Computed values

ThPt2Si2 (P4/nmm) (-2% biaxial strain in the (001) plane) was studied in GGA-PBEsol (remark: without LO-TO splitting), where its highest phonon wavenumber at q = 0 (without LO–TO splitting) equals 391 cm^-1.
Within PET-OMAD-S (machine-learned potential), zinc blende SnGe (+3% biaxial (001) strain at constant perpendicular cell length) (remark: without LO-TO splitting) is found to have a highest phonon wavenumber at q = 0 (without LO–TO splitting) of 211 cm^-1.